First-principles data

crystal & space group & system & theory & remark & result \\
\hline
tetragonal Cu2CaSiS4 & I-42m, #121 & V_Ca[0], 32-atom cell, μ_i = μ_i(pure element) & MACE-MPA-0 (machine-learned potential) & - & ΔE_f 3.99 eV \\
trigonal In3Gd2Yb & P-3m1, #164 & - & HSE & - & computed band gap 0.00 eV \\
hexagonal NbZr3C2N2 & P-6m2, #187 & V_C[0], 32-atom host supercell & r²SCAN & - & density of electronic states g(E) within roughly 0.4 eV on either side of the Fermi level 0.295 states/eV per atom \\
orthorhombic BiSc4Se3 & Pmmm, #47 & H_i[0], 32-atom host supercell & GGA-PBEsol & - & density of electronic states g(E) within roughly 0.4 eV on either side of the Fermi level 0.554 states/eV per atom \\
BiSb3S3Te3 & - & 2D slab & r²SCAN & doubtful: this method may have relaxed the cell to another structure than the given one & electron affinity χ 4.31 eV \\
orthorhombic Sn4AgIr3Ba2 & C222, #21 & Bi_Sn (site 1 of 3), 1-in-12 replacement & OFR2 & - & density of electronic states g(E) within roughly 0.4 eV on either side of the Fermi level 0.669 states/eV per atom \\
monoclinic ZrAg2Sr2Se5 & C2/m, #12 & - & HSE & - & D_calc 5.726 g/cc; mean nearest-neighbor separation 2.755 angstrom; lattice parameter a 13.55 angstrom; b lattice parameter 4.055 angstrom; lattice parameter c 10.70 angstrom; lattice parameter β (conventional cell) 120.1 degrees \\
cubic Cu4RhSc & F-43m, #216 & - & rev-vdW-DF2 & - & density of electronic states g(E) within roughly 0.4 eV on either side of the Fermi level 0.621 states/eV per atom \\
zinc-blende ZnS & F-43m, #216 & Bi_S, 1-in-16 replacement & PET-OMat-S (machine-learned potential) & - & substitutional energy 3.68 eV \\
trigonal Sn2HfSc3C2 & P3m1, #156 & - & HSE & - & density of electronic states g(E) within roughly 0.4 eV on either side of the Fermi level 0.277 states/eV per atom \\
rhombohedral Zn7Ti3Sc3 & R3m, #160 & - & PBEsol+DMFT & - & largest paramagnetic-state d-shell local moment at long times 1.232 μ_B; maximum equal-time d-shell moment 2.040 μ_B; quasiparticle mass renormalisation 1.474 \\
rhombohedral TaZr2Se6 & R-3, #148 & - & HSE06+D3(BJ) & - & density of electronic states g(E) within roughly 0.4 eV on either side of the Fermi level 0.327 states/eV per atom \\